Calculated properties

According to HSE06, Th<sub>5</sub>LaK<sub>2</sub>O<sub>11</sub>N (P-3m1) has a net moment of 0.00 μB/atom. At the r2SCAN+rVV10 level, MgPbSe<sub>2</sub> (R-3m) shows a volume of 24.6 Å³/atom.